Relaxed structures from a DFT study of Mg on In's site at the In core of the 30° Shockley partial in InP (F-43m)

They can include metastable forms and reference structures, such as a clean host or a free molecule. Learned potentials proposed many of the starting structures, and made any amorphous part.

The defect in the dipole's cell (In287MgP288), relaxed in r2SCAN:
576
Lattice="22.3452 -20.4671 0.9988 21.172 20.4671 -0.9253 0 0 16.707" pbc="T T T"
P 13.005 9.789 -0.398
P 27.513 9.78 -0.25
In 15.431 10.636 -0.276
In 29.909 10.641 -0.342
P 15.461 13.201 -0.26
P 17.896 6.389 -0.222
P 25.144 6.373 -0.184
In 20.313 7.228 -0.183
In 27.546 7.227 -0.239
P 20.284 9.784 -0.205
In 22.697 10.629 -0.198
P 22.698 13.186 -0.165
In 17.887 14.044 -0.18
In 25.104 14.037 -0.198
P 22.811 2.967 -0.094
In 17.97 3.836 -0.146
In 25.213 3.818 -0.112
P 17.96 16.604 -0.096
P 25.13 16.592 -0.119
In 20.384 17.472 -0.068
In 15.861 0.443 0.042
In 22.946 0.414 0.039
P 13.523 -0.479 0.144
In 20.702 -2.983 0.177
In 13.549 -3.032 0.295
In 27.979 -2.994 0.258
P 30.523 -7.236 0.403
P 32.964 -3.753 0.394
In 11.177 -6.564 0.483
In 32.942 -6.334 0.498
P 11.226 -4.049 0.495
P 8.738 -7.285 0.619
In 6.347 -3.005 0.737
In 35.405 -2.922 0.832
P 6.392 -0.442 0.87
In 4.058 0.47 0.985
P 42.936 -0.434 1.078
In 40.538 0.43 1.128
P 35.585 -0.374 1.196
P 4.406 3.004 1.24
In 6.86 3.832 1.305
P 6.921 6.389 1.422
In 35.92 3.887 1.496
P 35.968 6.437 1.548
P 9.974 -0.636 1.636
In 9.36 7.203 1.621
P 11.892 2.923 1.721
P 33.51 3.136 1.689
In 31.137 7.303 1.719
P 31.129 9.844 1.738
In 11.793 10.668 1.672
P 14.244 6.383 1.769
P 28.759 6.391 1.844
P 16.653 9.789 1.821
In 26.311 10.63 1.846
In 14.303 3.825 1.85
In 28.821 3.832 1.916
P 21.526 6.378 1.913
In 16.668 7.229 1.855
In 23.936 7.224 1.905
P 23.904 9.78 1.888
In 19.073 10.633 1.881
P 19.091 13.193 1.911
P 26.304 13.185 1.876
In 21.505 14.046 1.931
P 31.244 -0.455 2.037
P 19.187 2.977 1.965
P 26.426 2.971 1.982
In 21.598 3.822 1.985
P 21.565 16.605 2.016
In 23.977 17.47 1.994
P 24.163 -0.444 2.138
In 12.244 0.412 2.146
In 19.354 0.428 2.146
In 26.554 0.418 2.122
In 21.932 -16.618 2.237
P 16.953 -0.425 2.191
P 19.522 -17.481 2.276
P 22.003 -14.061 2.329
In 24.42 -13.211 2.339
In 21.991 -6.393 2.344
P 21.923 -3.838 2.271
In 17.104 -2.977 2.303
In 24.334 -2.996 2.284
In 33.491 0.667 2.32
In 17.199 -13.188 2.389
P 24.442 -10.652 2.373
P 17.2 -10.636 2.422
In 19.609 -9.791 2.374
In 26.863 -9.811 2.42
P 26.851 -7.251 2.392
P 19.58 -7.237 2.359
In 14.753 -6.399 2.447
P 14.71 -3.844 2.409
P 29.224 -3.844 2.374
In 31.641 -2.958 2.416
In 29.272 -6.403 2.47
In 9.962 -3.1 2.478
P 31.726 -10.687 2.568
In 12.374 -9.809 2.566
P 12.357 -7.262 2.609
P 34.161 -7.221 2.61
In 7.533 -6.436 2.716
In 36.594 -6.398 2.818
P 7.559 -3.885 2.775
In 7.822 0.43 2.803
P 36.654 -3.834 2.896
In 39.102 -3.007 2.998
P 2.968 -0.437 3.09
In 0.58 0.438 3.136
P 39.355 -0.455 3.204
In 36.967 0.386 3.273
P 8.134 2.929 3.377
P 37.095 2.964 3.547
In 10.592 3.724 3.749
P 10.584 6.309 3.732
In 34.775 7.276 3.653
In 32.379 3.992 3.815
P 32.347 6.519 3.802
In 13 7.211 3.839
P 13.005 9.786 3.778
In 29.922 10.665 3.838
In 27.553 7.24 3.933
P 27.524 9.795 3.927
In 15.43 10.634 3.9
P 15.456 13.199 3.915
P 15.528 2.972 3.976
P 30.04 2.971 3.991
In 17.953 3.819 4.035
P 17.888 6.377 3.956
P 25.152 6.381 3.994
In 20.306 7.225 3.994
P 20.285 9.784 3.971
In 22.698 10.636 3.978
P 22.713 13.196 4.01
In 17.881 14.04 4.001
In 25.122 14.054 3.978
P 22.82 2.972 4.083
In 25.22 3.826 4.062
P 17.946 16.599 4.09
P 25.188 16.616 4.056
In 20.368 17.464 4.113
P 27.741 -0.451 4.237
P 20.586 -0.435 4.226
In 15.662 0.427 4.241
In 22.979 0.421 4.221
In 30.128 0.396 4.173
P 23.128 -17.473 4.321
In 25.551 -16.611 4.333
In 18.317 -16.621 4.374
P 25.627 -14.055 4.431
In 20.798 -13.205 4.422
P 23.206 -7.242 4.439
P 18.319 -3.838 4.385
P 25.561 -3.847 4.39
In 20.72 -2.987 4.356
In 27.978 -2.997 4.436
P 13.223 -0.433 4.371
P 18.389 -14.061 4.462
In 28.054 -13.21 4.501
P 20.812 -10.646 4.46
P 28.089 -10.647 4.52
In 16.003 -9.793 4.522
In 23.227 -9.799 4.457
P 15.976 -7.244 4.518
In 18.378 -6.391 4.451
In 25.625 -6.404 4.469
In 13.477 -2.982 4.476
P 13.603 -10.651 4.618
In 30.518 -9.8 4.635
P 30.531 -7.224 4.576
P 32.986 -3.73 4.557
In 11.113 -6.352 4.67
In 32.949 -6.318 4.668
P 11.058 -3.763 4.689
P 8.732 -7.252 4.799
In 6.432 -2.998 4.905
In 35.456 -2.976 4.997
P 6.732 -0.439 4.996
In 4.287 0.429 5.129
In 33.601 0.659 5.129
P 42.887 -0.443 5.27
In 40.506 0.434 5.327
P 35.85 -0.468 5.422
P 4.442 2.984 5.406
In 6.883 3.817 5.461
P 6.932 6.38 5.584
In 35.96 3.911 5.651
P 35.983 6.454 5.729
In 9.364 7.205 5.789
In 11.793 10.669 5.845
P 11.842 2.887 5.927
P 33.577 3.108 5.874
In 31.139 7.303 5.906
P 31.129 9.843 5.917
In 14.273 3.795 6.039
P 14.23 6.361 5.95
P 28.76 6.393 6.018
In 16.656 7.218 6.031
P 16.648 9.78 5.997
In 26.307 10.626 6.021
P 19.191 2.978 6.137
In 28.82 3.836 6.055
P 21.525 6.379 6.088
In 23.934 7.225 6.078
P 23.901 9.78 6.064
In 19.069 10.628 6.056
P 19.092 13.189 6.087
P 26.297 13.179 6.059
In 21.507 14.046 6.103
P 26.428 2.972 6.158
In 21.6 3.825 6.158
P 21.571 16.605 6.185
In 23.982 17.48 6.154
P 16.969 -0.434 6.289
P 24.172 -0.44 6.332
P 31.5 -0.369 6.256
In 19.363 0.428 6.283
In 26.565 0.42 6.316
In 21.927 -16.611 6.414
P 19.516 -17.477 6.45
P 22.001 -14.054 6.505
In 24.417 -13.197 6.516
P 24.446 -10.639 6.548
P 19.584 -7.232 6.544
In 21.996 -6.39 6.525
P 14.71 -3.854 6.536
P 21.929 -3.834 6.458
P 29.261 -3.816 6.543
In 17.101 -2.985 6.459
In 24.342 -2.993 6.466
In 17.215 -13.179 6.564
P 17.206 -10.628 6.607
In 19.615 -9.786 6.554
In 26.869 -9.797 6.599
P 26.866 -7.234 6.568
In 14.758 -6.407 6.604
In 29.29 -6.382 6.643
In 31.679 -2.91 6.581
In 12.101 0.402 6.566
P 31.727 -10.686 6.741
In 12.375 -9.817 6.697
P 12.359 -7.271 6.697
P 34.16 -7.219 6.783
In 7.525 -6.448 6.908
In 9.926 -3.097 6.917
In 36.598 -6.418 7.005
P 7.527 -3.902 6.997
P 36.661 -3.856 7.092
In 39.101 -3.004 7.188
P 2.998 -0.425 7.185
In 7.679 0.448 7.228
In 0.603 0.439 7.266
P 39.356 -0.451 7.429
In 36.994 0.465 7.493
P 8.089 2.967 7.578
P 9.93 -0.626 7.744
P 37.12 3.012 7.726
In 34.771 7.301 7.825
In 10.561 3.744 7.943
In 32.366 3.935 7.948
P 10.574 6.324 7.91
P 32.362 6.474 7.973
In 12.995 7.215 8.015
P 13.004 9.79 7.953
In 29.908 10.643 8.018
P 15.556 2.977 8.149
P 17.893 6.391 8.132
In 27.544 7.228 8.109
P 20.283 9.785 8.149
P 27.512 9.78 8.102
In 15.433 10.629 8.08
P 15.464 13.193 8.101
P 30.017 3.007 8.166
In 17.967 3.838 8.207
In 25.213 3.823 8.235
P 25.142 6.377 8.17
In 20.311 7.23 8.169
In 22.695 10.631 8.155
P 22.697 13.187 8.189
In 17.889 14.041 8.178
In 25.103 14.038 8.155
P 25.129 16.593 8.236
In 30.204 0.462 8.297
P 22.811 2.97 8.259
P 17.963 16.602 8.269
In 20.389 17.47 8.291
P 20.544 -0.428 8.406
P 27.824 -0.436 8.4
In 15.857 0.444 8.394
In 22.949 0.417 8.4
P 23.135 -17.472 8.49
In 25.56 -16.613 8.493
In 20.704 -2.98 8.531
P 13.52 -0.479 8.497
In 18.353 -16.606 8.56
P 25.631 -14.055 8.597
P 18.399 -14.049 8.642
In 20.809 -13.197 8.603
P 20.822 -10.64 8.638
In 23.236 -9.792 8.636
P 23.219 -7.234 8.616
In 18.365 -6.383 8.629
In 25.638 -6.392 8.645
P 18.297 -3.828 8.563
P 25.585 -3.833 8.566
In 13.548 -3.032 8.648
In 28.007 -2.989 8.608
In 28.061 -13.222 8.668
P 28.09 -10.655 8.694
In 15.989 -9.785 8.699
P 15.957 -7.231 8.698
P 32.967 -3.748 8.735
P 13.577 -10.616 8.795
In 30.516 -9.805 8.811
P 30.526 -7.228 8.753
In 11.176 -6.564 8.837
In 32.946 -6.339 8.847
P 11.225 -4.049 8.848
P 8.737 -7.284 8.975
In 6.346 -3.003 9.091
In 35.419 -3.008 9.166
P 6.391 -0.441 9.225
In 4.058 0.471 9.342
P 42.957 -0.438 9.447
P 35.731 -0.449 9.538
In 40.569 0.435 9.511
P 4.405 3.005 9.594
In 6.859 3.833 9.658
In 35.992 3.924 9.837
P 6.92 6.39 9.774
P 35.977 6.462 9.899
P 9.973 -0.636 9.989
In 33.567 0.678 9.982
In 9.36 7.203 9.974
In 11.793 10.666 10.024
P 11.892 2.923 10.074
P 33.567 3.163 10.067
P 14.243 6.384 10.122
In 31.145 7.288 10.072
P 31.132 9.831 10.09
In 14.302 3.826 10.204
P 28.76 6.398 10.194
In 16.667 7.229 10.211
P 16.652 9.789 10.18
P 23.902 9.782 10.24
In 19.072 10.633 10.236
In 26.308 10.631 10.198
P 26.304 13.185 10.229
P 19.184 2.978 10.316
P 26.423 2.971 10.329
In 21.594 3.825 10.335
In 28.807 3.846 10.254
P 21.523 6.38 10.265
In 23.932 7.227 10.257
P 19.091 13.192 10.269
In 21.506 14.045 10.287
P 21.566 16.603 10.375
In 23.978 17.47 10.351
P 16.948 -0.425 10.544
P 24.192 -0.437 10.485
P 31.392 -0.425 10.474
In 12.243 0.412 10.5
In 19.347 0.429 10.497
In 26.592 0.421 10.47
P 19.533 -17.474 10.637
In 21.944 -16.612 10.594
P 21.933 -3.832 10.623
In 24.346 -2.99 10.636
P 22.009 -14.055 10.683
In 17.215 -13.177 10.741
In 24.426 -13.205 10.692
P 24.448 -10.644 10.726
In 19.615 -9.785 10.727
P 19.586 -7.231 10.712
P 26.864 -7.237 10.746
In 21.998 -6.387 10.696
P 29.257 -3.82 10.73
In 17.102 -2.977 10.656
P 17.205 -10.627 10.775
In 26.87 -9.801 10.774
In 14.753 -6.4 10.8
In 29.288 -6.389 10.825
P 14.709 -3.846 10.762
In 9.962 -3.1 10.832
In 31.693 -2.983 10.798
P 31.725 -10.687 10.92
In 12.374 -9.812 10.917
P 12.357 -7.265 10.961
P 34.158 -7.222 10.964
In 7.532 -6.433 11.07
P 7.558 -3.883 11.129
In 36.594 -6.409 11.179
In 7.823 0.431 11.157
P 36.648 -3.843 11.263
In 39.093 -3.004 11.355
P 2.973 -0.438 11.45
In 0.587 0.438 11.505
P 39.321 -0.444 11.561
In 36.957 0.464 11.679
P 8.134 2.93 11.73
P 37.107 3.018 11.92
In 34.775 7.273 12.014
In 10.592 3.724 12.103
P 10.584 6.309 12.085
P 32.356 6.477 12.147
P 13.005 9.787 12.132
In 32.345 3.944 12.211
In 13 7.211 12.193
In 29.923 10.663 12.187
P 15.527 2.972 12.33
P 30 2.993 12.348
P 17.887 6.377 12.311
P 25.148 6.383 12.343
In 20.305 7.224 12.348
In 27.548 7.244 12.285
P 20.285 9.782 12.326
P 27.523 9.797 12.277
In 15.428 10.637 12.258
In 22.699 10.635 12.333
P 15.453 13.204 12.28
In 25.123 14.053 12.332
P 22.814 2.972 12.43
In 17.952 3.819 12.389
In 25.212 3.829 12.41
P 22.714 13.194 12.365
In 17.878 14.044 12.356
P 17.938 16.605 12.447
P 25.19 16.614 12.411
In 20.363 17.464 12.469
P 20.584 -0.436 12.57
P 27.79 -0.443 12.578
In 15.66 0.427 12.595
In 22.975 0.421 12.558
In 30.171 0.449 12.584
P 23.13 -17.472 12.681
In 18.343 -16.605 12.739
In 25.553 -16.611 12.69
P 18.318 -3.838 12.736
P 25.572 -3.839 12.742
In 20.72 -2.987 12.706
P 13.222 -0.434 12.724
P 25.627 -14.054 12.785
P 18.394 -14.048 12.82
In 20.806 -13.197 12.778
P 20.816 -10.64 12.814
In 23.231 -9.794 12.811
P 23.211 -7.236 12.792
In 18.377 -6.391 12.803
In 25.63 -6.398 12.822
In 13.476 -2.983 12.829
In 27.992 -2.994 12.795
In 28.053 -13.211 12.855
P 28.088 -10.648 12.874
In 16.001 -9.795 12.876
P 15.974 -7.245 12.871
P 30.526 -7.23 12.933
P 32.982 -3.752 12.942
P 13.599 -10.654 12.971
In 30.516 -9.804 12.989
In 11.113 -6.354 13.023
In 32.947 -6.337 13.031
P 11.058 -3.765 13.042
P 8.732 -7.254 13.149
In 6.434 -2.998 13.26
In 35.443 -2.952 13.353
P 6.736 -0.439 13.351
In 4.292 0.429 13.486
P 42.866 -0.441 13.626
P 35.671 -0.417 13.678
In 40.478 0.432 13.691
P 4.444 2.983 13.761
In 6.884 3.816 13.815
P 6.932 6.379 13.938
In 35.935 3.928 14.035
P 35.979 6.468 14.093
In 9.364 7.204 14.143
P 33.558 3.111 14.244
In 31.142 7.294 14.25
In 11.794 10.667 14.201
Mg 33.558 0.662 14.322
P 11.843 2.887 14.281
P 14.23 6.361 14.304
P 31.13 9.836 14.261
In 14.274 3.795 14.393
In 28.792 3.85 14.436
P 21.526 6.377 14.441
P 28.755 6.402 14.368
In 16.656 7.218 14.386
In 23.936 7.223 14.433
P 16.648 9.781 14.352
P 23.902 9.778 14.417
In 19.069 10.629 14.41
In 26.308 10.624 14.375
P 19.092 13.189 14.438
P 26.298 13.177 14.412
P 19.192 2.976 14.49
P 26.409 2.969 14.504
In 21.601 3.822 14.511
In 21.508 14.045 14.457
P 21.571 16.605 14.537
In 23.982 17.479 14.507
P 16.97 -0.435 14.641
In 19.364 0.427 14.632
In 26.545 0.415 14.641
P 24.156 -0.445 14.666
P 31.395 -0.426 14.665
P 19.513 -17.48 14.816
In 21.925 -16.613 14.774
P 21.925 -3.837 14.808
In 17.101 -2.986 14.811
In 24.337 -2.996 14.816
P 21.998 -14.056 14.861
In 17.213 -13.175 14.924
In 24.414 -13.201 14.871
P 24.441 -10.644 14.902
In 19.613 -9.786 14.908
P 19.581 -7.232 14.897
P 26.854 -7.246 14.923
In 21.993 -6.392 14.878
P 14.709 -3.855 14.889
P 29.235 -3.842 14.908
In 12.103 0.402 14.92
P 17.204 -10.626 14.962
In 26.863 -9.806 14.954
P 12.359 -7.273 15.05
In 14.758 -6.408 14.957
In 29.277 -6.402 15.004
In 31.649 -2.952 14.967
P 31.727 -10.688 15.095
In 12.374 -9.819 15.053
P 34.158 -7.224 15.145
In 7.527 -6.449 15.26
In 9.927 -3.097 15.27
In 36.586 -6.392 15.362
P 7.529 -3.903 15.35
P 36.633 -3.826 15.458
In 39.078 -2.998 15.541
P 2.995 -0.425 15.536
In 0.598 0.437 15.615
In 7.683 0.449 15.582
P 39.269 -0.44 15.767
In 36.875 0.442 15.823
P 8.09 2.967 15.932
P 9.932 -0.627 16.098
P 37.091 2.997 16.09
In 34.758 7.298 16.194
In 10.562 3.744 16.297
In 32.345 3.946 16.315
P 10.575 6.324 16.264
P 32.344 6.487 16.328
In 12.996 7.215 16.37
P 15.558 2.976 16.503
P 29.993 2.999 16.514
P 27.728 -0.449 16.744
In 30.097 0.443 16.652
P 23.136 -17.475 16.845
In 25.56 -16.615 16.848
P 20.541 -0.431 16.756
In 18.321 -16.615 16.916
P 18.295 -3.83 16.916
P 25.563 -3.847 16.92
P 18.39 -14.057 16.999
P 25.629 -14.058 16.951
In 20.799 -13.204 16.958
In 28.06 -13.225 17.022
P 28.088 -10.66 17.048
P 20.815 -10.647 16.991
In 23.228 -9.8 16.991
P 23.208 -7.244 16.97
In 18.363 -6.385 16.983
In 25.625 -6.403 17
In 15.986 -9.786 17.056
P 15.955 -7.232 17.053
P 13.574 -10.617 17.152
In 30.515 -9.81 17.165
